DFT results

rev-vdW-DF2 gives tetragonal ZrNI [P4/nmm, tetragonal] a cell volume per atom of 22.0 Å³/atom. PET-OMat-S (machine-learned potential) gives orthorhombic Co-Pt-Cu compound Co₂PtCu [Pmmm, orthorhombic] a cell volume per atom of 12.5 Å³/atom. MACE-MPA-0 (machine-learned potential) predicts that rhombohedral V-Mn-Ga compound V₃Mn₄Ga [R-3m, rhombohedral] has a cell volume per atom of 12.2 Å³/atom. HSE06+D3 gives monoclinic Ga₃InTe₂Se₂ [Cm, monoclinic] a cell volume per atom of 29.4 Å³/atom.